| Formula | Case | Functional | Average number of bonds to the surface [per molecule] | Molecule–substrate bond length d(N–Al) [Å] |
|---|---|---|---|---|
| clean aluminum (111) surface | ordered monolayer of the amine C6H7N (R-NH2 → RNH2*, R = phenyl), coverage 3.63 molecules nm⁻², 1 per surface cell | rev-vdW-DF2 | 1 | 2.23 |